Crystal & Space group & Case & Functional & Remark & Top optical phonon [cm-1] \\
\hline
LaLuO3 & P3m1, trigonal & -1.6% axial strain in the [0001] direction & PBE & without LO-TO splitting & 518 \\